{"formula": "bixbyite In2O3", "case": "Al_{In}-Mo_{In} pair, charge +1, spin 1, on the In site with 6 O at a mean 2.18 Å and the In site with 6 O at a mean 2.19 Å, about C1 symmetry, nucleus: In with 6 O at 2.13 to 2.28 Å, 3.31 Å from the atom with the most spin", "xc": "PBEsol on HSE06 geometries", "remark": "not a gapped ground state in this method", "¹¹⁵In nuclear quadrupole coupling constant [MHz]": -123, "integrated spin magnetization in the atom's Voronoi volume [electrons]": 0.009}